Calculations on Pd5Pt in P-62m with rVV10 yield a density of states within about 0.2 eV of the Fermi level of 2.238 states/eV per atom.
Calculations on TaPCl in Cm ((001) in-plane biaxial strain of +1%) with DFT-LDA yield a density of states within about 0.2 eV of the Fermi level of 0.296 states/eV per atom.
Calculations on Sr3MoO6 in P2_1/c ((100) biaxial strain, ε_∥ = +2%, ε_⊥ = 0) with GGA-PBEsol yield a computed smallest direct gap of 2.460 eV.
Calculations on ordered HgSe0.5Te0.5 in P3m1 with PET-OMAD-S (machine-learned potential) yield a formation energy of -0.15 eV/atom.
With DFT-LDA, we obtain for C8H4I2O2 in C2/c a volume of 13.2 Å³/atom.
Calculations on LuAgSSe in C2/m with AM05 (remark: doubtful: it includes the strain energy of another functional's geometry) yield a formation energy of -1.18 eV/atom.
With vdW-DF2, we obtain for FeV2TeO5 in Cm a density of states within about 0.2 eV of the Fermi level of 0.616 states/eV per atom, a spin polarisation near the Fermi level of 14.76 % and a largest spin moment on one atom of 1.688 μB.
With SG4, we obtain for Ta3Co5 in Cmmm (16 GPa) a density of states within about 0.2 eV of the Fermi level of 0.861 states/eV per atom.